DFT results

crystal	case	method	remark	result
amorphous Si3N4 with 4.3 NH2 and 4.3 NH per 100 Å² of surface	reaction ZrCl4 → ZrCl3* + Cl*, 1.16 nm² surface unit cell, gas-phase pressure of 10 Pa	transition-state theory on HSE06-D3(BJ)//r2SCAN+rVV10	r2SCAN+rVV10 missed its lab check on sticking probabilities; its edge-sharing tetrahedra may be unusually reactive; one patch of a glass that a learned potential made; other bonds change too; the product can fall back, so it assumes a further step that takes 1 s; the slab has a lower form; with estimated vibrations	log10 of the net rate per site in s⁻¹, ignoring competing reactions (150 °C) -3.3; log10 of the net rate per site in s⁻¹, ignoring competing reactions (250 °C) -1.0; log10 of the net rate per site in s⁻¹, ignoring competing reactions (350 °C) -0.9; log10 of the net rate per site in s⁻¹, ignoring competing reactions (450 °C) -0.8
a-SiO2 with an OH site density of 4.1 sites/nm²	reaction [C2F3O2]* + Ru(EtCp)2 → EtCp* + [C2F3O2]Ru(EtCp) (Ru(EtCp)2 = bis(ethylcyclopentadienyl)ruthenium) at a full inhibitor layer of CF3COOH (bound by CF3COOH + OH* → C2O2F3* + H2O; 3.4 per nm²), less one molecule per cell,, 1.45 nm² surface unit cell, gas-phase pressure of 10 Pa	transition-state theory on rev-vdW-DF2//r2SCAN+rVV10	not checked against measurements; a higher saddle may lie on the way; from a constrained structure, not a true saddle; one patch of a glass that a learned potential made; the by-product is still bonded; the separated products may be too high; the slab has a lower form; with estimated vibrations	log10 of the net rate per site in s⁻¹, ignoring competing reactions (150 °C) -27.5; log10 of the net rate per site in s⁻¹, ignoring competing reactions (250 °C) -22.0; log10 of the net rate per site in s⁻¹, ignoring competing reactions (350 °C) -18.9
Cu(111) (clean surface)	reaction Hf(NMe2)4 → C8H23HfN4* + H* (by C-H scission; Hf(NMe2)4 = tetrakis(dimethylamido)hafnium) at a full inhibitor layer of trichloro(propyl)silane (bound by Si(nPr)Cl3 → SiC3H7Cl2* + Cl*; 2.0 per nm²), less one molecule per cell,, 1.48 nm² surface unit cell, gas-phase pressure of 10 Pa	transition-state theory on r2SCAN+rVV10	not checked against measurements; assumes that the H is carried off; the inhibitors move aside, over an unknown barrier; with estimated vibrations	log10 of the net rate per site in s⁻¹, ignoring competing reactions (150 °C) 1.7; log10 of the net rate per site in s⁻¹, ignoring competing reactions (250 °C) 0.3; log10 of the net rate per site in s⁻¹, ignoring competing reactions (350 °C) -0.6
amorphous TiO2 with 4.1 OH per nm², carrying the product of O-H* + MoF6 → O-MoF5* + HF (with that O pulled off the surface in the product's settled form)	reaction MoOF5* + H2 → MoHOF4* + HF, 1.46 nm² surface unit cell, gas-phase pressure of 10 Pa	transition-state theory on r2SCAN+rVV10	not checked against measurements; one patch of a glass that a learned potential made; the adsorbed and transition states count from slightly different forms of the surface; the precursor's own reaction is doubtful; the reference surface relaxed to a lower form; the surface rearranged as it relaxed	log10 of the net rate per site in s⁻¹, ignoring competing reactions (150 °C) -16.1; log10 of the net rate per site in s⁻¹, ignoring competing reactions (250 °C) -12.5; log10 of the net rate per site in s⁻¹, ignoring competing reactions (350 °C) -10.0; log10 of the net rate per site in s⁻¹, ignoring competing reactions (450 °C) -8.3
Ru(0001) (clean surface)	reaction Hf(NMe2)4 → Hf(NMe2)3* + NMe2* (Hf(NMe2)4 = tetrakis(dimethylamido)hafnium) at a full inhibitor layer of 3-hexyne (bound by hexyne → C6H9* + ½ H2; 3.2 per nm²), 1.57 nm² surface unit cell, gas-phase pressure of 10 Pa	transition-state theory on r2SCAN+rVV10	not checked against measurements; from a constrained structure, not a true saddle; the final products' energy is unknown; with estimated vibrations	log10 of the net rate per site in s⁻¹, ignoring competing reactions (150 °C) -35.9; log10 of the net rate per site in s⁻¹, ignoring competing reactions (250 °C) -30.4; log10 of the net rate per site in s⁻¹, ignoring competing reactions (350 °C) -26.5
a-Al2O3 with an OH site density of 7.2 sites/nm²	reaction MoCl5 → MoCl4* + Cl* at a full inhibitor layer of hexafluoroacetylacetone (enol) (bound by Hhfac + OH* → C5HO2F6* + H2O; 2.7 per nm²), 1.11 nm² surface unit cell, gas-phase pressure of 10 Pa	transition-state theory on optB88-vdW//r2SCAN+rVV10	not checked against measurements; a product has no bond to the surface, and might desorb; a surface atom is drawn up, over an unknown barrier; an unconfirmed saddle; one patch of a glass that a learned potential made; other bonds change too; the product can fall back, so it assumes a further step that takes 1 s; the slab has a lower form; with estimated vibrations	log10 of the net rate per site in s⁻¹, ignoring competing reactions (250 °C) -16.9; log10 of the net rate per site in s⁻¹, ignoring competing reactions (400 °C) -13.8; log10 of the net rate per site in s⁻¹, ignoring competing reactions (550 °C) -13.5
a-HfO2 with an OH site density of 6.7 sites/nm²	reaction O-H* + Hf(OtBu)4 → O-Hf(OtBu)3* + tBuOH (Hf(OtBu)4 = tetrakis(tert-butoxo)hafnium) at a full inhibitor layer of butylphosphonic acid (bound by BuPO3H2 + OH* → PC4H10O3* + H2O; 3.3 per nm²), 1.19 nm² surface unit cell, gas-phase pressure of 10 Pa	transition-state theory on optB88-vdW//r2SCAN+rVV10	not checked against measurements; crowded by its periodic images; from a constrained structure, not a true saddle; one patch of a glass that a learned potential made; other bonds change too; the final products' energy is unknown; with estimated vibrations	log10 of the net rate per site in s⁻¹, ignoring competing reactions (150 °C) -76.3; log10 of the net rate per site in s⁻¹, ignoring competing reactions (250 °C) -63.3; log10 of the net rate per site in s⁻¹, ignoring competing reactions (350 °C) -54.4
clean TiN(100) surface	reaction [C4H10N]* + MoCl5 → Cl* + [C4H10N]MoCl4 at a full inhibitor layer of butylamine (bound by BuNH2 → C4H10N* + ½ H2; 5.6 per nm²), 1.78 nm² surface unit cell, gas-phase pressure of 10 Pa	transition-state theory on rev-vdW-DF2//r2SCAN+rVV10	not checked against measurements; from a constrained structure, not a true saddle; in the adsorbed product the ligand only bridges to the surface; the adsorbed precursor is ionized, so this holds only at about one per cell; the separated products may be too high; the top may be a constrained point on the way into the layer; with estimated vibrations	log10 of the net rate per site in s⁻¹, ignoring competing reactions (250 °C) 0.1; log10 of the net rate per site in s⁻¹, ignoring competing reactions (400 °C) -0.2; log10 of the net rate per site in s⁻¹, ignoring competing reactions (550 °C) -0.3
bare Co(0001)	reaction Hf(NMe2)4 → C8H23HfN4* + H* (by C-H scission; Hf(NMe2)4 = tetrakis(dimethylamido)hafnium) at a full inhibitor layer of acetic acid (bound by AcOH → C2H3O2* + ½ H2; 6.8 per nm²), 1.47 nm² cell, gas at 10 Pa	transition-state theory on r2SCAN+rVV10	not checked against measurements; a product has no bond to the surface, and might desorb; assumes that the H is carried off; the inhibitors move aside, over an unknown barrier; with estimated vibrations	log10 of the net rate per site in s⁻¹, ignoring competing reactions (150 °C) -22.8; log10 of the net rate per site in s⁻¹, ignoring competing reactions (250 °C) -19.5; log10 of the net rate per site in s⁻¹, ignoring competing reactions (350 °C) -17.2
Cu2O(100) with 5.6 bridging OH per 100 Å² (model for the native oxide on copper)	reaction O-H* + MoCl5 → O-MoCl4* + HCl at a full inhibitor layer of aniline (bound by aniline + OH* → C6H6N* + H2O; 4.2 per nm²), less one molecule per cell,, 1.43 nm² surface unit cell, gas-phase pressure of 10 Pa	transition-state theory on HSE06-D3(BJ)//r2SCAN+rVV10	not checked against measurements; an unconfirmed saddle; its electronic state is in doubt; the adsorbed precursor is ionized, so this holds only at about one per cell; with estimated vibrations	log10 of the net rate per site in s⁻¹, ignoring competing reactions (250 °C) 0.4; log10 of the net rate per site in s⁻¹, ignoring competing reactions (400 °C) 2.8; log10 of the net rate per site in s⁻¹, ignoring competing reactions (550 °C) 3.3
hydroxylated monoclinic ZrO2(-111) facet bearing 4.5 bridging OH groups per square nanometer	reaction O-H* + MoCl5 → O-MoCl4* + HCl at a full inhibitor layer of butanethiol (bound by BuSH + OH* → C4H9S* + H2O; 3.0 per nm²), 1.33 nm² surface unit cell, gas-phase pressure of 10 Pa	transition-state theory on rev-vdW-DF2//r2SCAN+rVV10	not checked against measurements; from a constrained structure, not a true saddle; with estimated vibrations	log10 of the net rate per site in s⁻¹, ignoring competing reactions (250 °C) -3.5; log10 of the net rate per site in s⁻¹, ignoring competing reactions (400 °C) 0.3; log10 of the net rate per site in s⁻¹, ignoring competing reactions (550 °C) 1.1
W(110) (clean surface)	reaction C2F3O* → CF3* + CO* at a full inhibitor layer of CF3COOH (bound by CF3COOH → C2OF3* + O* + ½ H2; 3.4 per nm²), cell footprint 1.48 nm²	transition-state theory on r2SCAN+rVV10	this method missed its lab check on layers' densities and losses; faster ways of decomposing weren't searched; the product can fall back, so it assumes a further step that takes 1 s; the products may lie far above their lowest places	log10 of the net rate per site in s⁻¹, ignoring competing reactions (150 °C) -13.2; log10 of the net rate per site in s⁻¹, ignoring competing reactions (250 °C) -10.7; log10 of the net rate per site in s⁻¹, ignoring competing reactions (350 °C) -9.0; log10 of the net rate per site in s⁻¹, ignoring competing reactions (450 °C) -7.7
disordered RuO2 on Ru(0001) with an OH density of 3.8 nm⁻² (ruthenium native-oxide model)	reaction BuSH → SBu* + H* (by S-H scission; BuSH = butanethiol), 1.57 nm² surface unit cell, gas-phase pressure of 10 Pa	transition-state theory on rev-vdW-DF2//r2SCAN+rVV10	this method missed its lab check on sticking probabilities; its electronic state is in doubt; one patch of a glass that a learned potential made; the product can fall back, so it assumes a further step that takes 1 s	log10 of the net rate per site in s⁻¹, ignoring competing reactions (150 °C) -1.9; log10 of the net rate per site in s⁻¹, ignoring competing reactions (250 °C) -2.7; log10 of the net rate per site in s⁻¹, ignoring competing reactions (350 °C) -4.5; log10 of the net rate per site in s⁻¹, ignoring competing reactions (450 °C) -5.9
Mo(110) (clean surface)	reaction MoO2Cl2 → MoO2Cl* + Cl* at a full inhibitor layer of 2,2,6,6-tetramethyl-3,5-heptanedione (enol) (bound by Hthd → C11H19O2* + ½ H2; 1.3 per nm²), less one molecule per cell,, 1.54 nm² surface unit cell, gas-phase pressure of 10 Pa	transition-state theory on optB88-vdW//r2SCAN+rVV10	not checked against measurements; an upper limit; with estimated vibrations	log10 of the net rate per site in s⁻¹, ignoring competing reactions (250 °C) 4.2; log10 of the net rate per site in s⁻¹, ignoring competing reactions (400 °C) 4.2; log10 of the net rate per site in s⁻¹, ignoring competing reactions (550 °C) 4.1
Rh(111) (clean surface)	reaction BuSH → C4H9S* + H* (by C-H scission; BuSH = butanethiol), 0.99 nm² surface unit cell, gas-phase pressure of 10 Pa	transition-state theory on r2SCAN+rVV10	this method missed its lab check on sticking probabilities; a lower path may exist; assumes that the H is carried off; r2SCAN+rVV10's magnetism here may be an artefact; with estimated vibrations	log10 of the net rate per site in s⁻¹, ignoring competing reactions (150 °C) 4.4; log10 of the net rate per site in s⁻¹, ignoring competing reactions (250 °C) 4.4; log10 of the net rate per site in s⁻¹, ignoring competing reactions (350 °C) 4.3; log10 of the net rate per site in s⁻¹, ignoring competing reactions (450 °C) 4.3
a-InGaZnO4 with an OH site density of 6.9 sites/nm²	reaction O-H* + HfCl4 → O-HfCl3* + HCl at a full inhibitor layer of (dimethylamino)trimethylsilane (bound by SiMe3(NMe2) + H* → SiC3H9* + C2H7N; 3.4 per nm²), 1.16 nm² surface unit cell, gas-phase pressure of 10 Pa	transition-state theory on ωB97M-V//r2SCAN+rVV10	not checked against measurements; a product has no bond to the surface, and might desorb; a surface atom is drawn up, over an unknown barrier; from a constrained structure, not a true saddle; one patch of a glass that a learned potential made; the slab has a lower form; the true top may be higher; with estimated vibrations	log10 of the net rate per site in s⁻¹, ignoring competing reactions (150 °C) -16.0; log10 of the net rate per site in s⁻¹, ignoring competing reactions (250 °C) -13.3; log10 of the net rate per site in s⁻¹, ignoring competing reactions (350 °C) -11.5